Crystal  Space group  Method  Static relative permittivity
Na2CN2  C2/m  PBEsol  7
O8SiSn6  F-43m  PBEsol  14